Calculated properties

Ba₂BiF (space group R-3m) / r2SCAN meta-GGA / formation energy per atom -2.03 eV per atom
Li₂MnCl₄ (space group C2/m) / r2SCAN meta-GGA / formation energy per atom -1.85 eV per atom